{"formula": "TiNbCr4", "sg": "F-43m", "xc": "r2SCAN", "abs. cross section per particle volume (small sphere in water, 400–700 nm) [μm²/μm³]": 8.3, "abs. cross section per particle volume (small sphere in water, 700–1350 nm) [μm²/μm³]": 2.2}
{"formula": "Ta3VO8", "sg": "Cm", "xc": "HSE06", "calculated E_gap [eV]": 0.00}
{"formula": "Ag2HgGeTeS3", "sg": "Cm", "xc": "r2SCAN+rVV10 shifted to the HSE06 gap", "refractive index n_b at 589 nm": 2.87, "refractive index at 589 nm at 55° to the c axis": 3.21, "index of refraction at 21° to the a-axis for a wavelength of 589 nm": 3.26}
{"formula": "CsCoHfS3", "sg": "P21/m", "xc": "HSE06", "calculated direct band gap [eV]": 1.35, "calculated SOC-corrected band gap [eV]": 1.23}
{"formula": "ZrCrNi4", "sg": "F-43m", "xc": "r2SCAN", "compression modulus [GPa]": 181}
{"formula": "Zr3NiPd2Zn3", "sg": "P-62m", "xc": "r2SCAN", "width of the hyperbolic region [eV]": 0.00, "⟨ε_2^inter⟩ (800–2500 nm)": 40}
{"formula": "Li2YNpO6", "sg": "R-3", "xc": "r2SCAN", "energy above the ground-state hull [meV/atom]": 62, "energy of cohesion [eV per atom]": 5.74, "crystal density [g/cm^3]": 5.79, "formation energy E_f calculated with spin–orbit coupling (SOC) [eV per atom]": -2.915}
{"formula": "Cs2RbGaBi2", "sg": "Ibam", "xc": "r2SCAN+rVV10", "electron effective mass along a [mₑ]": 0.097, "electron effective mass along c [mₑ]": 0.11, "effective electron mass in the b direction [mₑ]": 0.16}
{"formula": "HfPd12Sn3", "sg": "P4/mmm", "xc": "r2SCAN", "minimum Hf–Pd interatomic distance [Å]": 2.80, "smallest palladium–palladium separation d_min [Å]": 2.80, "minimum Pd–Sn interatomic distance [Å]": 2.82}
{"formula": "SrEuHf2O6", "sg": "Cmmm", "xc": "r2SCAN shifted to the HSE06 gap", "refractive index at 589 nm for light polarized along a": 2.09, "refractive index n_b at 589 nm": 2.09, "c-axis refractive index at 589 nm": 2.10}
{"formula": "Ba2SrWO6", "sg": "P21/c", "xc": "r2SCAN", "calculated E_gap [eV]": 3.39}
{"formula": "Ba8AgAs5", "sg": "I-4", "xc": "r2SCAN+rVV10", "B/G ratio": 1.66, "longitudinal speed of sound [km s⁻¹]": 3.26, "transverse wave speed c_T [km s⁻¹]": 1.89, "average speed of sound [km s⁻¹]": 2.09, "Debye temperature θ_D [K]": 190, "minimum lattice contribution to the thermal conductivity [W/(m·K)]": 0.36}